Simulation summary

r²SCAN+rVV10 gives a surface Mo atom (bonded to 10 Mo, and to S of the adsorbate; level with the adsorbate-free surface's top heavy atom; one of 2 alike) beside reacted MeSH (split into CH3S (on Mo) and H (on Mo)) on bare Mo(110) (coverage 0.89 per nm²) (remark: other products may be lower) a smallest bonded Mo–Mo distance of 2.69 Å, a largest bond length d(Mo–Mo) of 3.22 Å and a length of the Mo-S bond to the adsorbed species of 2.41 Å.